Calculated properties

α-cristobalite SiO2(101) with 4.9 single silanols per nm², C atom (in C13H17HfO; bonded to 3 H and C; one of 2 alike) of the adsorbed product of the step O-H* + Hf(MeCp)2Me(OMe) → O-Hf(MeCp)2(OMe)* + CH4, coverage 0.61 per nm² by r²SCAN ΔSCF on r²SCAN+rVV10 geometries (remark: not checked against measurements; the product may have lower forms) => core-level C 1s binding-energy shift (relative to C bonded to 3 H and C in gaseous Hf(MeCp)2Me(OMe)) -0.24 eV, initial-state part of the C 1s shift (relative to C bonded to 3 H and C in gaseous Hf(MeCp)2Me(OMe)) 0.40 eV